First-principles data

[DFT (r2SCAN)] hexagonal GaN, point defect H_i: H–host binding energy for a single guest atom = -2.72 eV, volume change on inserting one H atom = 9.3 Å³, change in total magnetic moment of the cell on adding one H atom = 0.97 μ_B
[r2SCAN+DMFT at 600 K with no U on the anions, paramagnetic] tetragonal CuRh2O4, double counting: following, kelvin: 600 (remark: with its metals' d counts shifted unequally): DMFT mass renormalization = 1.19
[DFT (r2SCAN)] InAlN2 (P21), point defect V_Al^{0}: net moment change per monovacancy (ΔM_vac) = 1 μ_B
[r2SCAN+rVV10] As2Se3 (R-3m), without spin polarization: calculated minimum direct band gap = 0.56 eV; vs expt.: As2Se3 (phase not stated): smallest direct gap = 2.0 eV (single crystal, 300 K, optical absorption)
[DFT (r2SCAN)] MgPd8Sb2 (P4/mmm): incompressibility = 115 GPa
[r2SCAN, harmonic] La2Zr2O7 (Fd-3m): r2SCAN frequency of the lowest optical mode at Γ (negative values denote imaginary frequencies) = 54 1/cm, maximum Γ-point phonon frequency ω_max (r²SCAN, no non-analytic term correction) = 737 1/cm, r2SCAN frequency of the softest cell-doubling mode (imaginary shown as negative) = 55 1/cm, r2SCAN imaginary soft-mode frequency (most negative value, 0 if none) = 0 1/cm, highest frequency in the r²SCAN phonon dispersion = 747 1/cm, first moment of the normalized r2SCAN phonon density of states = 310 1/cm
[DFT (r2SCAN)] La4Au2O (Fd-3m): modulus of elasticity in shear = 23 GPa, modulus of elasticity in tension = 63 GPa
[DFT (r2SCAN)] TmMgAu(11-21) (P-62m) (remark: on the TmAu side of (11−21), next to Tm): r2SCAN H2* dissociation barrier = 0.07 eV, H2 dissociation TS energy (r2SCAN) = -0.08 eV